Calculated properties

## tetragonal V2CoGa in P4/mmm, #123
r²SCAN results
average volume of vanadium atoms by Bader partitioning: 11.0 Å³
average volume of cobalt atoms by Bader partitioning: 14.0 Å³
average volume of gallium atoms by Bader partitioning: 15.0 Å³

## rhombohedral KTl2InCl6 in R-3, #148
r2SCAN+rVV10 results
average volume of potassium atoms by Bader partitioning: 20.7 Å³
average volume of thallium atoms by Bader partitioning: 34.5 Å³
average volume of indium atoms by Bader partitioning: 13.3 Å³
average volume of chlorine atoms by Bader partitioning: 32.4 Å³

## Ag13Al3 in Amm2
r²SCAN results
average volume of silver atoms by Bader partitioning: 17.9 Å³
average volume of aluminum atoms by Bader partitioning: 12.2 Å³

## monoclinic CaLaAgFeO6 in Pc, #7
r2SCAN+U results
average volume of silver atoms by Bader partitioning: 13.4 Å³
average volume of calcium atoms by Bader partitioning: 11.5 Å³
average volume of lanthanum atoms by Bader partitioning: 17.5 Å³
average volume of iron atoms by Bader partitioning: 7.4 Å³
average volume of oxygen atoms by Bader partitioning: 13.0 Å³